| Compound | Functional | Remark | Adsorption energy of the atom from vacuum, after it has incorporated into or reconstructed the surface [eV] |
|---|---|---|---|
| individual Re atom on the (100) surface of Rh | r²SCAN+rVV10 | this method missed its lab check on metal adatoms; the program warned about an electronic state; one such structure, met by chance | -6.899 |
| one Zr adatom at the triangular-microfaceted B step of the Zn(0001) surface | r²SCAN+rVV10 | this method missed its lab check on metal adatoms; probably depends on the cell's size; one such structure, met by chance | -5.486 |
| single Ru adatom at a type-A step edge (square microfacet) of Mg(0001) | r²SCAN+rVV10 | this method missed its lab check on metal adatoms; one such structure, met by chance | -5.918 |
| single Hf adatom on NH-covered TiN(111) (θ_NH = 1 ML, occupying the next N layer's sites) | r²SCAN+rVV10 | this method missed its lab check on metal adatoms; an idealized termination; one such structure, met by chance | -7.585 |